First-principles data

rev-vdW-DF2 run on SiC* → C* + Si* on Ru(0001) (remark: this method missed its lab check) finished: intrinsic activation energy of the surface step, from the adsorbed reactant = 0.35 eV
rev-vdW-DF2 run on surface reaction CH2CH(O)CHC_ads → CHCH(O)CHC_ads + H_ads on single-crystal Ir(111) (remark: this method missed its lab check) finished: intrinsic activation energy of the surface step, from the adsorbed reactant = 0.75 eV
rev-vdW-DF2 run on surface reaction MoOBr_ads → MoBr_ads + O_ads on single-crystal Mo(321) (remark: this method missed its lab check; the barrier may be far too high, as the path may not begin at the reactant's lowest pose) finished: intrinsic activation energy of the surface step, from the adsorbed reactant = 0.65 eV
r2SCAN+rVV10//rev-vdW-DF2 run on the reaction CHNH2* → CHNH* + H* on Si-terminated C54-TiSi2(111) (remark: the same calculation in rev-vdW-DF2 missed its lab check) finished: intrinsic activation energy of the surface step, from the adsorbed reactant = 1.08 eV
r2SCAN+rVV10//rev-vdW-DF2 run on dissociation step *Rh(C2H5)Cl2 → *RhCl2 + *C2H5 on the (111) facet of Rh (remark: the same calculation in rev-vdW-DF2 missed its lab check; the slab's lower magnetic state isn't used) finished: intrinsic activation energy of the surface step, from the adsorbed reactant = 0.50 eV
RPBE//rev-vdW-DF2 run on reaction Mo(NH2)(Cp)* → Mo(Cp)* + NH2* on Mo/N-terminated β-Mo2N(001) finished: intrinsic activation energy of the surface step, from the adsorbed reactant = 0.97 eV
RPBE//rev-vdW-DF2 run on surface reaction CHOH_ads → COH_ads + H_ads on NiSi(010) terminated by both Ni and Si atoms (axis convention b < a < c) finished: intrinsic activation energy of the surface step, from the adsorbed reactant = 0.91 eV
RPBE//rev-vdW-DF2 run on RhH(PF3)2(ads) → Rh(PF3)2(ads) + H(ads) on Si-terminated RhSi(011) (MnP type, axes b < a < c) finished: intrinsic activation energy of the surface step, from the adsorbed reactant = 0.38 eV